formula & case & functional & remark & length of the shortest oxygen–hafnium bond [Å] & distance from O to its farthest bonded Hf neighbor [Å] & surface–adsorbate O–Hf bond length [Å] \\
\hline
HfO2(-111) (monoclinic, clean surface) & surface O atom (bonded to 3 Hf, and to Hf of the adsorbate; 1.3 Å below the adsorbate-free surface's top heavy atom) beside the adsorbed product of the step Hf(NMe2)3* → Hf(NMe2)2* + NMe2* (earlier: Hf(NMe2)4 dissociates at its bond to NMe2), 0.76 nm⁻² coverage & r2SCAN+rVV10 & the product may have lower forms & 2.07 & 2.19 & 2.54 \\